Compound  Case  Method  Remark  Total EI cross section (12 eV) [Å²]  Total EI cross section (15 eV) [Å²]  Total EI cross section (20 eV) [Å²]  Total EI cross section (30 eV) [Å²]  Total EI cross section (50 eV) [Å²]  Total EI cross section (70 eV) [Å²]
gaseous GaH3(C2H4)  name: (ethylene)trihydridogallium  binary-encounter-Bethe (BEB) theory on Hartree-Fock orbitals with an ωB97M-V threshold  not checked against measurements  0.521  1.71  3.80  6.76  9.08  9.49
gaseous AlMe2(CF3)  name: dimethyl(trifluoromethyl)aluminium  binary-encounter-Bethe (BEB) theory on Hartree-Fock orbitals with an ωB97M-V threshold  not checked against measurements  0.173  0.769  3.06  7.12  11.0  12.2
gaseous C2H3Cl  name: chloroethylene  binary-encounter-Bethe (BEB) theory on Hartree-Fock orbitals with an ωB97M-V threshold  not checked against measurements  0.289  1.04  2.72  5.25  7.36  7.79
gaseous BaCl2  name: barium dichloride  binary-encounter-Bethe (BEB) theory on Hartree-Fock orbitals with an ωB97M-V threshold  not checked against measurements; too low, as an outer core shell is left out  1.30  3.80  6.87  10.0  11.9  11.7